Computed values

DFT (LDA) run on tetragonal Au8Ge (I4/mmm), (110) surface plane, 18.5 Å thick film finished: mean density of states in a window of roughly ±0.2 eV centred on E_F = 0.349 states/eV per atom
r²SCAN+SOC run on tetragonal PtCu2Al (I-4m2), (100) surface plane, 7.5 Å thick film finished: mean density of states in a window of roughly ±0.2 eV centred on E_F = 0.362 states/eV per atom
DFT (PBEsol) run on orthorhombic TiRu3P2 (Pmc2_1), (010) surface plane, 6.8 Å thick film (remark: doubtful: the average over energy may be far from the value at the Fermi level itself, and can even change the other way) finished: mean density of states in a window of roughly ±0.2 eV centred on E_F = 0.777 states/eV per atom
hybrid DFT (HSE06) run on trigonal TaTi2SiC4 (P3m1), (11-20) surface plane, 8.2 Å thick film finished: mean density of states in a window of roughly ±0.2 eV centred on E_F = 0.123 states/eV per atom
HSEsol run on Mg2Rh3In (Cmmm) finished: mean density of states in a window of roughly ±0.2 eV centred on E_F = 0.316 states/eV per atom
hybrid DFT (HSE06) run on tetragonal CaY2Pd (P4/mmm), (110) surface plane, 10.0 Å thick film (remark: doubtful) finished: mean density of states in a window of roughly ±0.2 eV centred on E_F = 0.730 states/eV per atom
DFT (r2SCAN) run on hexagonal La2Cu3Al (P6_3/mmc), (10-10) surface plane, 14.4 Å thick film finished: mean density of states in a window of roughly ±0.2 eV centred on E_F = 0.518 states/eV per atom
DFT (r2SCAN) run on rhombohedral BaPdAg2In4 (R-3m), (10-10) surface plane, 4.0 Å thick film finished: mean density of states in a window of roughly ±0.2 eV centred on E_F = 0.640 states/eV per atom